Li2(OH)Cl (Pnma) by r²SCAN => shear elastic modulus 10 GPa, elastic modulus 27 GPa